DFT results

When LaYTeO6 [P212121] (no spin) is calculated with DFT (r2SCAN), the density is 5.81 g/cm³ and the cohesive energy is 5.81 eV/atom. We ran r2SCAN+U on Ca8VMo7O32 [P-4] and found that its density is 4.17 g/cm³, its energy above competing phases is 28 meV/atom and its states at Fermi level is 0.16 per eV per atom. We ran rev-vdW-DF2 on Cu2WTe4 [P-421c] and found that its density is 6.44 g/cm³ and its energy above competing phases is 96 meV/atom. We ran r2SCAN+rVV10 on Ag6(SO4)(SeO4)F2 [F-43m] and found that its density is 6.07 g/cm³, its energy above competing phases is 40 meV/atom and its cohesive energy is 3.57 eV/atom. We ran DFT (r2SCAN) on Ba2PbCeO6 [P21/c] and found that its density is 7.25 g/cm³, its energy above competing phases is -11 meV/atom and its cohesive energy is 5.49 eV/atom. When K2SrIn3B4SbN4 [P3m1] is calculated with DFT (r2SCAN), the density is 3.56 g/cm³, the cohesive energy is 4.74 eV/atom and the states at Fermi level is 0.101 per eV per atom. We ran DFT (r2SCAN) on Ca2GaAlO5 [Ima2] and found that its density is 4.11 g/cm³, its energy above competing phases is -2 meV/atom and its cohesive energy is 5.73 eV/atom. We ran r2SCAN+rVV10 on Rb2CuNbTe4 [Fddd] and found that its density is 4.81 g/cm³, its energy above competing phases is 0 meV/atom and its cohesive energy is 3.60 eV/atom. We ran DFT (r2SCAN) on Sc7ZrN8 [Fm-3m] and found that its density is 4.70 g/cm³, its energy above competing phases is -3 meV/atom, its cohesive energy is 6.69 eV/atom and its states at Fermi level is 0.11 per eV per atom. We ran DFT (r2SCAN) on ZrPtGe [Pnma] and found that its density is 11.60 g/cm³, its energy above competing phases is 58 meV/atom, its cohesive energy is 6.15 eV/atom and its states at Fermi level is 0.07 per eV per atom. When AlV2O4 [Cmmm] is calculated with DFT (r2SCAN), the density is 4.52 g/cm³, the cohesive energy is 6.18 eV/atom and the states at Fermi level is 0.188 per eV per atom. When B8O [R3m] is calculated with DFT (r2SCAN), the density is 2.55 g/cm³, the energy above competing phases is 26 meV/atom and the cohesive energy is 6.38 eV/atom. When Sr24TcSi7O8 [Pm] is calculated with r2SCAN+rVV10, the density is 4.14 g/cm³ and the cohesive energy is 4.16 eV/atom. We ran hybrid DFT (HSE06) on SrLa23V7O44(CO4) [Pm] and found that its density is 5.80 g/cm³ and its energy above competing phases is 80 meV/atom. When Rh3Sn2B [P6/mmm] is calculated with DFT-PBEsol, the density is 9.69 g/cm³, the energy above competing phases is 31 meV/atom and the states at Fermi level is 0.35 per eV per atom. When Pd5Hg2In4 [I4/mmm] is calculated with DFT (r2SCAN), the density is 11.67 g/cm³, the energy above competing phases is 37 meV/atom, the cohesive energy is 3.26 eV/atom and the states at Fermi level is 0.34 per eV per atom. When Zn3C4H4Cl6 [P-1] is calculated with DFT (r2SCAN), the density is 2.60 g/cm³ and the cohesive energy is 3.83 eV/atom. When Hf3ZrO8 [P-1] is calculated with DFT (r2SCAN), the density is 9.03 g/cm³, the energy above competing phases is 1 meV/atom and the cohesive energy is 7.77 eV/atom. We ran DFT (r2SCAN) on orthorhombic aluminum tungstate and found that its density is 5.06 g/cm³, its energy above competing phases is 12 meV/atom and its cohesive energy is 6.43 eV/atom. When Al2W3O12 (Pbcn) is measured, the density is 5080 kg/m³. When RuTaO5 [P2/c] is calculated with DFT (r2SCAN), the density is 7.61 g/cm³, the energy above competing phases is 21 meV/atom and the cohesive energy is 6.10 eV/atom. We ran DFT (r2SCAN) on BaNb7O9 [P4/mmm] and found that its density is 7.04 g/cm³, its energy above competing phases is -3 meV/atom, its cohesive energy is 6.79 eV/atom and its states at Fermi level is 0.21 per eV per atom. When Th5Ni2Sb4Te4 [I-4] is calculated with r2SCAN+rVV10, the density is 8.87 g/cm³, the energy above competing phases is 123 meV/atom and the cohesive energy is 5.26 eV/atom. We ran DFT (r2SCAN) on Ac4Be3O9 [R32] and found that its density is 8.02 g/cm³, its energy above competing phases is 47 meV/atom and its cohesive energy is 6.51 eV/atom. When MgSc2Se4 [Cmcm] is calculated with DFT (r2SCAN), the density is 4.50 g/cm³, the energy above competing phases is 88 meV/atom and the cohesive energy is 4.59 eV/atom.